Computed values

Calculations on a freestanding sheet of monoclinic ZrTiSe4 in P2/m (2-layer slab) with LDA (remark: doubtful) yield a work function of 5.6 eV.